RPBE//r²SCAN+rVV10 predicts that a neutral N atom on P's site in clean InP(001)-(2×4) in the mixed-dimer model (2.77 nm² surface cell) (remark: r2SCAN+rVV10 missed its lab check; includes a rearrangement of the surface) has a segregation energy from the seventh atomic layer to the top atomic layer (negative if favourable) of 0.29 eV.

RPBE//r²SCAN+rVV10 predicts that a neutral C atom on P's site in clean GaP(001)-(2×4) in the mixed-dimer model (2.36 nm² surface cell) (remark: r2SCAN+rVV10 missed its lab check; includes a rearrangement of the surface) has a segregation energy from the seventh atomic layer to the top atomic layer (negative if favourable) of 0.70 eV.

rev-vdW-DF2//r²SCAN+rVV10 gives a neutral Te atom on P's site in clean InP(001)-(2×4) in the mixed-dimer model (2.77 nm² surface cell) (remark: r2SCAN+rVV10 missed its lab check) a segregation energy from the seventh atomic layer to the top atomic layer (negative if favourable) of -1.01 eV, a segregation energy from the seventh atomic layer to the third atomic layer (negative if favourable) of -0.56 eV and a segregation energy from the seventh atomic layer to the fifth atomic layer (negative if favourable) of -0.16 eV.